| compound | symmetry | system | method | remark | result |
|---|---|---|---|---|---|
| tantalum diarsenide | C2/m | - | HSE06 | - | calculated gap between filled and empty levels 0.052 eV |
| BaSrHf2O6 | P4/mmm | - | SevenNet-l3i5 (machine-learned potential) | - | volume 14.5 Å³ per atom |
| HgGeSe2 | Pmn21 | (100) surface, 3.9 Å film | PBE | - | ionization potential 5.49 eV |
| Ga-Al compound GaAl₄ | C2/m | (0 0 1)-oriented surface, t_film = 6.1 Å | MACE-MPA-0 (machine-learned potential) | - | surface energy 0.98 J/m² |
| NaLiGa₂S₄ (sodium lithium gallium sulfide) | I-4 | - | PBEsol | - | volume 21.7 Å³ per atom |
| Z-phase CrNNb(1 0 0) surface | - | t_film = 7.6 Å | PBE | doubtful | calculated band gap 0.00 eV |
| FeLa₂O₂S₂ | C2/m | - | PET-OMat-S (machine-learned potential) | - | shear modulus (Hill average) 35.93 GPa; Young's modulus (Hill average) 94.38 GPa |
| GePdPtSi | Pm | - | PET-OMat-S (machine-learned potential) | - | bulk modulus 140 GPa |
| Hf₃ZrNb₄N₈ (hafnium zirconium niobium nitride) | P-6m2 | - | PET-MAD-S 1.6 (machine-learned potential) | - | elastic constant C44 164.0 GPa; highest zone-centre vibration of the computed cell 665.7 cm⁻¹; energy of mixing from ZrNbN2 and HfNbN2 in the P3m1 structure -0.815 meV/atom; Poisson's ratio (Hill average) 0.198; longitudinal speed of sound in a polycrystal 6.788 km/s; transverse speed of sound in a polycrystal 4.165 km/s |
| Ba₂HfO₁₂Sr₂Zr₃ | P4mm | - | MACE-MPA-0+D3(BJ) (machine-learned potential) | - | highest zone-centre vibration of the computed cell 810.0 cm⁻¹ |
| HfZrCN | P3m1 | - | PBEsol | - | lattice constant a 3.188 Å; lattice constant c 5.481 Å |
| NiAs-type chromium antimonide(10-10) surface | P6₃/mmc | t_film = 13.7 Å | LDA | doubtful: it includes the strain energy of another functional's geometry | surface energy 1.26 J/m² |
| GaAl₂P₃ (gallium aluminum phosphide) | I-4m2 | (1 0 0)-oriented surface, t_film = 7.8 Å | HSE06@PBE | - | calculated band gap 2.14 eV |
| BaPbS₂ (barium lead sulfide) | P2₁/c | - | r2SCAN | - | volume 31.2 Å³ per atom |
| ScAg2Al | Fm-3m | (110) surface, 6.9 Å film | PBEsol | - | work function 4.05 eV |
| CsCl-type cesium iodide(1 1 0) surface | Pm-3m | t_film = 6.6 Å | PBE | - | surface energy 0.10 J/m² |